compound	space group	case	functional	remark	result
PtSSe	P1, No. 1	-	LDA	doubtful: it includes the strain energy of another functional's geometry	energy relative to the ordered C2/m structure -4.911 meV per atom
C$_4$Si$_2$Ta$_3$Ti$_3$	P3m1, No. 156	+4.5% equibiaxial strain in (10$\bar{1}$0)	SevenNet-0 (machine-learned potential)	-	strain energy 46.06 meV per atom; mean biaxial stress (tension positive) 12.92 GPa
Ba$_2$O$_6$PbZr	P4/mmm, No. 123	-	SevenNet-0 (machine-learned potential)	-	lowest Γ-point phonon frequency excluding acoustic modes (imaginary reported as negative) -72.35 cm^-1
AlAuGa	F$\bar{4}$3m, No. 216	at the lattice parameters of CuGaAl	SevenNet-l3i5 (machine-learned potential)	-	Voigt–Reuss–Hill shear modulus 15.61 GPa; aggregate Young's modulus Y (VRH) 45.54 GPa; C$_{11}$ 202.6 GPa; C$_{12}$ 175.4 GPa; C$_{44}$ 17.11 GPa; Poisson's ratio (Hill) 0.459
Ga8Se5S3	P3m1	-0.5% biaxial strain in the (0001) plane	PBE+D3(BJ)	-	strain energy 0.439 meV per atom; mean biaxial stress (tension positive) -0.606 GPa
W2MoSi6	C2/m	-1.2% uniaxial strain along [001]	BLYP	-	average DOS within approximately ±0.2 eV of the Fermi level 0.087 states/eV per atom
ClCs$_3$I$_3$Rb	R$\bar{3}$m, No. 166	-	HSE06@PBE	-	calculated lowest direct band-gap energy E$_{dir}$ 4.712 eV
Ge$_2$TaTi	Pmm2, No. 25	-	PBE	-	average volume per atom 16.6 A^3/atom